RPBE run on regular Si-O bond near the interface of HfO2/SiO2 on Si(001), 1.7 Å into the amorphous SiO2 from interface 1, the upper (001) face of Si against SiO2, total charge 0, reaction: among the atoms of Si-O + H2, a step that breaks Hf-H and H-H and forms O-H and Si-H (remark: one path at one site in one model; a more direct path may be much lower; not checked against measurements) finished: forward reaction barrier = 2.89 eV, reverse barrier = 0.90 eV
HSE06 run on non-defective Si–O linkage near the a-SiO2/a-InGaZnO4 heterointerface (model 2), 2.1 Å into the amorphous SiO2 from interface 1, total charge 0, reaction: Si-O + HF → Si-F + H-O (remark: one path at one site in one model; may include a change elsewhere in the stack; not checked against measurements) finished: forward reaction barrier = 1.89 eV, reverse barrier = 0.79 eV, energy change of the reaction (products minus reactants) = 1.10 eV
RPBE run on unsaturated bond on a Ga atom bonded to three N atoms, close to the interface of Al2O3 on Al0.25Ga0.75N(0001), 0.9 Å into the Al0.25Ga0.75N from interface 1, the Ga face, (0001), of Al0.25Ga0.75N against Al2O3, total charge 0, reaction: Ga-H + H′2 → Ga-H′ + HH′ (remark: one path at one site in one model; not checked against measurements) finished: forward reaction barrier = 1.07 eV, reverse barrier = 1.48 eV, energy change of the reaction (products minus reactants) = -0.40 eV
LC-ωPBE run on dangling bond of O3≡Si• type near the SiO2/Si0.5Ge0.5(001) interface (Si0.5Ge0.5 strained to Si), 3.6 Å into the amorphous SiO2 from interface 2, total charge 0, reaction: Si• + HCl → Si-Cl + H (remark: one path at one site in one model; an end point may not be fully relaxed; not checked against measurements) finished: forward reaction barrier = 0.66 eV, reverse barrier = 1.09 eV, energy change of the reaction (products minus reactants) = -0.43 eV
HISS run on normal O site near the interface of an amorphous Al2O3 film on amorphous InGaZn4O7, 0.2 Å into the amorphous InGaZn4O7 from interface 2, total charge +1, reaction: O-H → H on another O, sought towards the channel's middle (remark: one path at one site in one model; may include a change elsewhere in the stack; not checked against measurements) finished: forward reaction barrier = 0.72 eV, reverse barrier = 0.38 eV, energy change of the reaction (products minus reactants) = 0.34 eV
HSE06 run on Si DB (back bonds: 2 Ge, 1 O) near the HfO2/SiO2/Si0.75Ge0.25(001) interface (Si0.75Ge0.25 pseudomorphic to Si), 0.4 Å into the Si0.75Ge0.25 from interface 4, the lower (001) face of Si0.75Ge0.25 against SiO2, total charge 0, reaction: Si-H + H′2 → Si-H′ + HH′ (remark: one path at one site in one model; the reactants have a lower arrangement; this method missed its lab check) finished: forward reaction barrier = 1.71 eV, energy change of the reaction (products minus reactants) = -0.62 eV
HSE06 run on normal In-O bond near the interface of a-HfO2 on a-In3GaZn2O8, 2.3 Å into the amorphous In3GaZn2O8 from interface 1, total charge 0, reaction: In-O + H2 → In-H + H-O (remark: one path at one site in one model; the bonds that change differ from those named; not checked against measurements) finished: forward reaction barrier = 1.05 eV, reverse barrier = 0.39 eV, energy change of the reaction (products minus reactants) = 0.66 eV
HISS run on Si dangling bond (three C back bonds) near the interface of SiO2 with the polar faces of 4H-SiC, 0.8 Å into the 4H-SiC from interface 1, the Si face, (0001), of 4H-SiC against SiO2, total charge 0, reaction: Si• + H2O → Si-OH + H (remark: one path at one site in one model; the released atom ends up bonded, not free; not checked against measurements) finished: forward reaction barrier = 1.27 eV, reverse barrier = 2.92 eV, energy change of the reaction (products minus reactants) = -1.65 eV
RPBE run on a Si dangling bond (backed by three Si) near the interface of Al2O3 on Si(001), 0.9 Å into the Si from interface 1, the upper (001) face of Si against Al2O3, total charge 0, reaction: Si-H + H2O → Si-OH + H2 (remark: one path at one site in one model; a route with other bond changes is lower; not checked against measurements) finished: forward reaction barrier = 1.48 eV, reverse barrier = 1.69 eV
r2SCAN+rVV10 run on normal Hf-O bond near the interface of a-HfO2 on a-InGaZn4O7, 1.7 Å into the amorphous HfO2 from interface 2, total charge 0, reaction: among the atoms of Hf-O + HF, a step that breaks In-F, Zn-F, Hf-O, Hf-O and O-H and forms Zn-O, O-H, Hf-F and Hf-F (remark: one path at one site in one model; a more direct path may be much lower; may include a change elsewhere in the stack; not checked against measurements) finished: forward reaction barrier = 1.92 eV, reverse barrier = 0.95 eV
RPBE run on Ge dangling bond (O_3≡Ge•) near the nitrided GeO2/Ge(001) interface, 5.1 Å into the amorphous GeO2 from interface 1, total charge 0, reaction: Ge• + H2 → Ge-H + H (remark: one path at one site in one model; a doubtful saddle; no saddle lies above both ends; not checked against measurements) finished: forward reaction barrier = 1.21 eV
RPBE run on Si dangling bond back-bonded to three O atoms near the Si(001)/SiO2 interface, model 3, 3.6 Å into the amorphous SiO2 from interface 2, total charge 0, reaction: Si-H + H′2 → Si-H′ + HH′ (remark: one path at one site in one model; the same calculation in HSE06 missed its lab check) finished: forward reaction barrier = 2.19 eV, reverse barrier = 2.70 eV, energy change of the reaction (products minus reactants) = -0.51 eV
r2SCAN+rVV10 run on normal In-O bond near the interface of a-Al2O3 on a-InGaZnO4, 3.3 Å into the amorphous InGaZnO4 from interface 2, total charge 0, reaction: In-O + NH3 → In-NH2 + H-O (remark: one path at one site in one model; not checked against measurements) finished: forward reaction barrier = 0.97 eV, reverse barrier = 0.49 eV, energy change of the reaction (products minus reactants) = 0.48 eV
RPBE run on normal Ga-O bond near the interface of a-HfO2 on a-InGa3Zn2O8, 1.6 Å into the amorphous InGa3Zn2O8 from interface 2, total charge 0, reaction: Ga-O + H2O → Ga-OH + H-O (remark: one path at one site in one model; not checked against measurements) finished: forward reaction barrier = 2.55 eV, reverse barrier = 2.47 eV, energy change of the reaction (products minus reactants) = 0.08 eV
r2SCAN run on regular Si-N bond near the interface of Si2N2O on Si(001), 2.2 Å into the amorphous Si2N2O from interface 1, total charge 0, reaction: Si-N + HF → Si-F + H-N (remark: one path at one site in one model; the bonds that change differ from those named; may include a change elsewhere in the stack; more than one step, with one saddle converged; not checked against measurements) finished: forward reaction barrier = 0.52 eV, reverse barrier = 2.36 eV
HSE06 run on O vacancy near the interface of SiO2 on Si0.75Ge0.25(001) strained to Si, 0.9 Å into the Si0.75Ge0.25 from interface 1, total charge +1, reaction: Si-H-Si → Si-Si + H on a nearby anion (remark: one path at one site in one model; not checked against measurements) finished: forward reaction barrier = 1.76 eV, reverse barrier = 1.02 eV, energy change of the reaction (products minus reactants) = 0.74 eV